First-principles data

We ran r²SCAN on the barium rhodium palladium arsenide BaRhPd$_4$As$_3$ (Cmcm, orthorhombic) and found that its theoretical density is 8.81 g/cm3, its energy relative to competing phases is 5 meV per atom, its E$_{coh}$ per atom is 4.29 eV atom⁻¹ and its density of states at the Fermi energy is 0.51 per eV per atom.
When cubic perovskite cesium cadmium fluoride is calculated with HSE06, the calculated VBM–CBM gap is 5.42 eV.
When HgCrO4 (Cmcm) is calculated with r2SCAN+U, the mean atomic volume is 15.0 A^3/atom.
We ran PBE0 on AlBO2F2 (Pnma) and found that its total magnetic moment per atom is 0.00 μB per atom.